Calculations on ZnSnS2 [P4mm] with PBE yield a calculated bandgap of 0.00 eV. With PBE, we obtain for NbW3Se8 [Imm2] (at a pressure of 2 GPa) a calculated bandgap of 0.00 eV. Calculations on ScNbMo2Fe2 [Imm2] (ε = +1% along [010], all other strain components zero) with TPSS yield a calculated bandgap of 0.00 eV. Calculations on a two-dimensional (2D) nanosheet of GeSSe with HSE06@PBE yield a calculated bandgap of 0.69 eV.